Task: estimate the DFT-PBEsol result for polar Pca2₁ ZrO₂ with cation-site fractions of 3.12% Gd and 3.12% Nb (at zero stress, single quasirandom Zr₃₀GdNbO₆₄ supercell without domain walls, tensor axes: 1 long axis, 3 along P (P = 0 in fluorite)) (remark: not checked against measurements).
Answer: piezoelectric coefficient d33 -2.6 pm/V, piezoelectric coefficient d31 -2.9 pm/V, piezoelectric coefficient d32 -3.0 pm/V, piezoelectric coefficient d15 -3.3 pm/V, piezoelectric coefficient d24 10.2 pm/V and piezoelectric strain coefficient d33,f of a laterally clamped film, along c -4.56 pm/V

Task: estimate the DFT (r2SCAN) result for wurtzite GaN doped with 4.17% Lu on the cation sites (zero stress, single Ga₄₆Lu₂N₄₈ SQS, monodomain state) (remark: the same calculation in r2SCAN+rVV10 missed its lab check).
Answer: piezoelectric coefficient d33 3.0 pm/V, piezoelectric coefficient d31 -1.5 pm/V, piezoelectric coefficient d15 -3.1 pm/V and piezoelectric strain coefficient d33,f of a laterally clamped film, along c 2.19 pm/V

Task: estimate the DFT-PBEsol result for polar orthorhombic (Pca21) ZrO2 with Ni on 3.12% of the cation sites and compensating vacancies on 1.56% of the O sites (stress-free, one quasi-random Zr31NiO63 cell, single domain, axis 1 the long one and 3 along the polarization as counted from fluorite) (remark: not checked against measurements).
Answer: piezoelectric coefficient d33 -2.1 pm/V, piezoelectric coefficient d31 -2.0 pm/V, piezoelectric coefficient d32 -3.0 pm/V, piezoelectric coefficient d15 -2.8 pm/V, piezoelectric coefficient d24 9.8 pm/V and piezoelectric strain coefficient d33,f of a laterally clamped film, along c -3.81 pm/V

Task: estimate the DFT (r2SCAN) result for Y,Gd-codoped polar orthorhombic (Pca2_1) ZrO₂ with Y on 6.25% and Gd on 6.25% of the cation sites and compensating vacancies on 3.12% of the O sites (at zero stress, single quasirandom Zr₂₈Y₂Gd₂O₆₂ supercell without domain walls, tensor axes: 1 long axis, 3 along P (P = 0 in fluorite)) (remark: not checked against measurements; a more distorted form of the stress-free polar phase is lower).
Answer: piezoelectric coefficient d33 -1.2 pm/V, piezoelectric coefficient d31 -0.1 pm/V, piezoelectric coefficient d32 -2.8 pm/V, piezoelectric coefficient d15 -0.3 pm/V, piezoelectric coefficient d24 11.4 pm/V and piezoelectric strain coefficient d33,f of a laterally clamped film, along c -2.19 pm/V